* wurtzite GaN in P63mc, Ag on Ga's site, charge 0, spin 1, about Cs symmetry, nucleus: Ga with 4 N at 1.92 to 1.95 Å, 3.85 Å from the atom with the most spin, mean of 2 alike: HSE06 (remark: the isotropic part lacks core polarization) isotropic hf interaction constant a of ⁶⁹Ga -10.1 MHz, dipolar hyperfine coupling T(⁶⁹Ga) (A∥ = A_iso + 2T) 1.08 MHz
* reaction Ti(C6H6)2(g) + (CH3)3CNH2(g) → TiN(s) + 2 C6H6(g) + CH3C(CH2)CH3(g) + 3/2 H2(g): RPBE//rev-vdW-DF2 (remark: this method missed its lab check, putting depositions too far uphill) ΔE_el for the reaction -2.33 eV, thermodynamic driving force as ΔG of reaction at 200 °C, each gas at 1 bar -4.26 eV, thermodynamic driving force as ΔG of reaction at 300 °C, each gas at 1 bar -4.59 eV, thermodynamic driving force as ΔG of reaction at 400 °C, each gas at 1 bar -4.91 eV
* the aqueous equilibrium [In(C6H4O2)2(H2O)2]⁻ + C6H4O2²⁻ ⇌ [In(C6H4O2)3]³⁻ + 2 H2O, ligand, in any protonation state: catecholate: PBE0-D3(BJ)/SMD//B3LYP-D4 with 12 explicit outer waters (remark: the same calculation in ωB97M-V/SMD missed its lab check; the method's mean absolute error on like measurements is 3.3 log units) log10 of the stability constant at 25 °C 10.3
* zinc-blende ZnSe, defect pair of a Zn vacancy defect and Zn-site Al, charge -1, Cs symmetry, local vibrational mode: the highest of 3, mainly a stretch of Se-Al: r²SCAN fractional contribution of the defect's aluminum atom to the kinetic energy of the mode 0.83, kinetic energy fraction of the mode localized on a Se neighbor at 2.36 Å from the defect Al 0.13, tilt of the defect Al atom's oscillation direction away from ⟨111⟩ 8 degrees
* CHOH adsorbed on a (111) iridium surface already carrying 1.9 acetylacetonate groups per square nanometer, 1.61 nm² cell, acac: acetylacetonate: rev-vdW-DF2 (remark: this method missed its lab check on clean surfaces) E_form (ref. CH4(g), H2O(g), H2(g)) 0.90 eV
* gaseous IrCp(vtms)(CO), name: carbonyl(cyclopentadienyl)(vinyltrimethylsilane)iridium: G0W0@ωB97X-D3(BJ)//ωB97X-D3(BJ) (remark: not checked against measurements) IE of occupied level 1, numbered from the top with degenerate levels merged 7.5 eV, IE of occupied level 2, numbered from the top with degenerate levels merged 8.0 eV, IE of occupied level 3, numbered from the top with degenerate levels merged 8.8 eV, IE of occupied level 4, numbered from the top with degenerate levels merged 9.4 eV, IE of occupied level 5, numbered from the top with degenerate levels merged 9.4 eV, IE of occupied level 6, numbered from the top with degenerate levels merged 10.6 eV
* Cl-decorated V_O near the interface between the (100) face of orthorhombic Hf0.5Zr0.5O2 and amorphous Al2O3, distance from interface 1 into the amorphous Al2O3: 0.0 Å: HSE06 (remark: one site in one model) net spin polarization N↑ − N↓ in charge state +1 0.00 Bohr magnetons, shortest bond length of the Cl atom, to Al, charge state +1 2.410 Å, IAO-based partial atomic charge on Cl at total charge +1 -0.04 e
* pristine W(110) slab, band of the up-and-down vibration of H bonded to three W (mixed with the in-plane vibration of H bonded to three W; one mode per cell) at the reacting site after the step EtSH → SEt* + H* (EtSH dissociates at a bond to H), lateral cell size 1.1 nm²: PBEsol (remark: not checked against measurements; the product may have lower forms) IR intensity per cell with the field normal to the surface 0.0 km/mol